First-principles data

At the v2-sregTM level, SnSTe [P-6m2] shows a D(E) averaged from about 0.2 eV below to about 0.2 eV above E_F of 0.627 states/eV per atom.

According to r2SCAN, Be2SSe [I-42d] (at 4 GPa) has a volume strain ε_V of -4.107 %.

According to PET-OMAD-S (machine-learned potential), V3Zn6Al2Ga [C2/m] (at 4 GPa) has a volume of 13.2 Å^3/atom.

According to HSE06, YAg2GaS4 [I-4] (in the unit cell of ScAg2GaS4) has a calculated lowest direct band-gap energy E_dir of 2.942 eV.

According to r2SCAN, TaRuCu [I4mm] has a basal-plane ρλ of 37.35 10⁻¹⁶ Ω m² and a ρλ along the c-axis of 63.29 10⁻¹⁶ Ω m².

In experiments on Ag2FeSnS4 (phase not stated), the formation enthalpy is -345.3 kJ/mol, or -0.4473 eV/atom (298 K, EMF). At the r2SCAN level, Ag2FeSnS4 [Fmm2] shows a formation enthalpy of -0.40 eV atom⁻¹.

At the LDA level, TaRh2 [Cmmm] shows a D(E) averaged from about 0.2 eV below to about 0.2 eV above E_F of 0.508 states/eV per atom.

At the HSE12s level, TaNiSi [F-43m] (P = 20 GPa) (remark: without LO-TO splitting) shows an ω_max(Γ) of 364 cm^-1.

At the MEAM (force field) level, CoPd5 [P-62m] (biaxial ε_∥ = +1.5%, (10-10) plane) shows a volume of 14.2 Å^3/atom.

According to r2SCAN, SnGeSi3 [R3m] has a formation enthalpy of 0.11 eV atom⁻¹.

At the rSCAN level, PtTe2 [P-3m1] (-1.6% biaxial strain in the (0001) plane) shows a D(E) averaged from about 0.2 eV below to about 0.2 eV above E_F of 0.365 states/eV per atom, a mean carrier speed at the Fermi energy of 5.043 10⁵ m/s, an E(ε) − E(0) of 6.140 meV per atom and an average in-plane stress (tensile positive) of -2.368 GPa.

According to PBEsol, Zn2GaNO2 [Cmc21] has a formation enthalpy of -1.17 eV atom⁻¹.

At the r2SCAN level, BaGe2O5 [P-1] shows an ω_max(Γ) of the simulation cell of 793.8 cm^-1.

At the r2SCAN level, MgHg2ZnTe4 [P3m1] (+3.38% shear strain between [11-20] and [0001]) shows a calculated lowest direct band-gap energy E_dir of 0.464 eV.

According to r2SCAN, MgDyAlPb2 [P3m1] has a total magnetic moment per atom of 0.92 Bohr magnetons per atom.

According to r2SCAN+D3(BJ)-ATM, cesium tellurate (Cs2TeO4) [I-42m] (in the unit cell of Rb2TeO4) has a calculated energy gap of 3.80 eV.